Crystal & Symmetry & Theory & Result \\
\hline
TaSiC$_2$ & P3m1 & PBEsol & density 7.946 g/cm³; mean distance to the nearest neighbour 1.963 Å; lattice constant a 3.207 Å; lattice constant c 16.41 Å; mean distance from the Ta site to its 4 nearest neighbours 2.066 Å \\
SbInSeTe$_2$ & R3m & PBE+D3(BJ) & density 6.527 g/cm³; mean distance to the nearest neighbour 2.931 Å; lattice constant a 4.184 Å; lattice constant c 28.73 Å; mean distance from the In site to its 6 nearest neighbours 2.913 Å \\